Computed values

Ge (No. 227), substitutional Si on the Ge site at the Lomer dislocation core, Burgers vector 1/2⟨110⟩, line along ⟨110⟩, glide plane (001), core structure: 5/7 ring, one defect per 16.1 Å of line by r2SCAN (remark: the crystal between the cell's cores is strongly sheared) -> nearest-neighbour distance of Si in the bulk, charge state 0 2.42 angstrom, Löwdin atomic charge on Si in the bulk (q = 0) 0.13 e, relaxation volume in the bulk, charge state 0 -3.3 Å^3
InP (No. 216), substitutional Si on the P site at the P-core 90° Shockley partial, Burgers vector 1/6⟨112⟩, line along ⟨110⟩, glide plane (111), core structure: glide set, with the double-period reconstruction, one defect per 16.7 Å of line by r2SCAN -> nearest-neighbour distance of Si in the bulk, charge state -1 2.53 angstrom, Löwdin atomic charge on Si in the bulk (q = -1) -0.29 e
C (No. 227), Si_C at the 60° perfect dislocation, Burgers vector 1/2⟨110⟩, line along ⟨110⟩, glide plane (111), core structure: glide set, with a 5/7 ring and its core atoms paired along the line, one defect per 10.1 Å of line by r2SCAN -> shortest interatomic distance to Si at the core in charge state 0 1.76 angstrom, net atomic charge of Si at the dislocation core from Löwdin population analysis, charge state 0 1.15 e, separation between the most favourable binding site and the centre of the dislocation core in charge state 0 1.7 angstrom, excess Voronoi volume of its most stable site in the clean dislocation core, for charge state 0 23.7 %
SiC (No. 186), substitutional Si on the C site at the C-core vacancy-type Frank partial, 4H polytype, Burgers vector 1/4[0001], line along ⟨11-20⟩, fault plane (0001), lowest core structure found, one defect per 12.3 Å of line by r2SCAN -> nearest-neighbour distance of Si in the bulk, charge state 0 2.15 angstrom, Löwdin atomic charge on Si in the bulk (q = 0) -0.21 e, relaxation volume in the bulk, charge state 0 15.7 Å^3